crystal & symmetry & case & theory & remark & result \\
\hline
N$_2$NbSc & P6$_3$/mmc, No. 194 & (11-20) facet, 4.6 Å film & MACE-MPA-0 (machine-learned potential) & - & surface energy γ 2.35 J m⁻² \\
SrAg6As2 & P4/mmm & Zn substituting for Ag (site 1 of 3), 1 in 24 & r²SCAN & - & lattice parameter a 4.269 Å; cell parameter along the c axis 9.853 Å; average distance from the impurity site to the 12 nearest atoms 2.886 Å; ΔV/V (per-atom volumes) -0.530 % \\
AgHS & Aem2, No. 39 & - & rev-vdW-DF2 & doubtful: it includes the strain energy of another functional's geometry & enthalpy of formation -0.13 eV/atom \\
Cd5Zn3S3Se5 & P3m1 & Ga substituting for Cd (site 1 of 5), 5% Ga & r²SCAN & - & calculated widest gap in the density of states around E$_F$ 0.782 eV; calculated ε(lowest unoccupied) − ε(highest occupied) 0.000 eV \\
Sn3Ge2S2Se8 & Cm & sheet, 2 layers & HSE06+D3 & - & calculated energy band gap 1.04 eV \\
Mo$_6$TiV & P4/mmm, No. 123 & Nb on the vanadium site ($\mathrm{Nb_{V}}$), 1 in 4 & r²SCAN & - & DOS within ~0.4 eV of E$_F$ 0.625 states/eV per atom \\
Co$_2$Ge$_4$Hf$_3$ & C2/m, No. 12 & Si on the Ge site (SiGe) (3-fold site), 1 in 16 & PET-OMat-S (machine-learned potential) & - & substitutional energy -0.54 eV \\
Nb$_3$Rh$_7$ & P-1, No. 2 & neutral interstitial N ($\mathrm{N_{i}}$), 30-atom cell & LDA & - & DOS within ~0.4 eV of E$_F$ 0.679 states/eV per atom \\